First-principles data

The initial uptake of (benzene)(1,3-cyclohexadiene)ruthenium after the inhibitor acetic acid (100 Pa; a layer with a one-molecule gap in each cell wherever it stays, which leaves SiOCH with none) on bare Ru(0001) versus methylated amorphous SiO2 (a model of SiOCH), with 2.8 Si-CH3 and 1.4 OH per nm² (precursor supplied at 10 Pa) was studied in transition-state theory on rev-vdW-DF2//r²SCAN+rVV10 (no better than guessing on published processes) (remark: this method missed its lab check on sticking probabilities; first steps on ideal surfaces, not a film's selectivity; one patch of a glass that a learned potential made; the limits are for a further step that takes 1 s or no time; the slab may have a lower form; this approach missed its lab check on selectivity; uptake on Ru(0001) is rough; uptake on SiOCH may be too low), where its lower bound on log10(r_uptake on Ru(0001) / r_uptake on SiOCH) at 150 °C equals -18.1, its lower bound on log10(r_uptake on Ru(0001) / r_uptake on SiOCH) at 250 °C equals -14.4, its lower bound on log10(r_uptake on Ru(0001) / r_uptake on SiOCH) at 350 °C equals -11.8, its upper bound on log10 of the uptake-rate ratio, Ru(0001) to SiOCH, at 150 °C equals -14.7, its upper bound on log10 of the uptake-rate ratio, Ru(0001) to SiOCH, at 250 °C equals -9.2 and its upper bound on log10 of the uptake-rate ratio, Ru(0001) to SiOCH, at 350 °C equals -5.3.